Computed values

- amorphous Si3N4 surface with 4.3 NH2 nm⁻² and 4.3 NH nm⁻², reaction N-H* + GeH4 → N-GeH3* + H2, 1.16 nm² cell, gas at 10 Pa: transition-state theory on HSE06-D3(BJ)//r2SCAN+rVV10 (remark: r2SCAN+rVV10 missed its lab check on sticking probabilities; its edge-sharing tetrahedra may be unusually reactive; one patch of a glass that a learned potential made; the slab has a lower form) Arrhenius activation energy at 250 °C, relative to the adsorbed state 1.84 eV, log10 k_fwd (k_fwd in s⁻¹, adsorbed reactant) at 250 °C -6.5, log10(k_rev/s⁻¹) at 250 °C -5.8, log10 γ (γ = reaction probability per collision) at 250 °C -17.8
- non-crystalline Al2O3 with 7.2 surface OH groups per square nanometer, reaction O-H* + InCp → O-In* + CpH (InCp = (cyclopentadienyl)indium), 1.11 nm² cell, gas at 10 Pa: transition-state theory on optB88-vdW//r2SCAN+rVV10 (remark: r2SCAN+rVV10 missed its lab check on sticking probabilities; one patch of a glass that a learned potential made; the adsorbed molecule has a nearly broken bond; the slab has a lower form) Arrhenius activation energy at 250 °C, relative to the adsorbed state 0.69 eV, log10 k_fwd (k_fwd in s⁻¹, adsorbed reactant) at 250 °C 6.5
- non-crystalline HfO2 with 6.7 surface OH groups per square nanometer, reaction Ru(tmm)(CO)3 → Ru(tmm)(CO)2* + CO (Ru(tmm)(CO)3 = tricarbonyl(trimethylenemethane)ruthenium) at a full inhibitor layer of aniline (bound by aniline + OH* → C6H6N* + H2O; 4.2 per nm²), less one molecule per cell,, 1.19 nm² cell, gas at 10 Pa: transition-state theory on rev-vdW-DF2//r2SCAN+rVV10 (remark: not checked against measurements; from a constrained structure, not a true saddle; one patch of a glass that a learned potential made; with estimated vibrations) Arrhenius activation energy at 250 °C, relative to the adsorbed state 2.45 eV, log10 k_fwd (k_fwd in s⁻¹, adsorbed reactant) at 250 °C -10.4, log10 γ (γ = reaction probability per collision) at 250 °C -26.0
- bare Ru(0001) surface, reaction [C4H10O3P]H* + Hf(NEtMe)4 → [C4H10O3P]Hf(NEtMe)3* + HNEtMe (Hf(NEtMe)4 = tetrakis(ethylmethylamido)hafnium) at a full inhibitor layer of butylphosphonic acid (bound by BuPO3H2 → PC4H10O3* + ½ H2; 5.7 per nm²), less one molecule per cell,, 1.57 nm² cell, gas at 10 Pa: transition-state theory on r2SCAN+rVV10 (remark: not checked against measurements; a higher saddle may lie on the way; from a constrained structure, not a true saddle; the reference layer relaxed to a lower form; with estimated vibrations) Arrhenius activation energy at 250 °C, relative to the adsorbed state 1.80 eV, log10 of the frequency factor for reaction of the adsorbed molecule in s⁻¹ at 250 °C 9.7, log10 k_fwd (k_fwd in s⁻¹, adsorbed reactant) at 250 °C -7.6, log10 γ (γ = reaction probability per collision) at 250 °C -22.5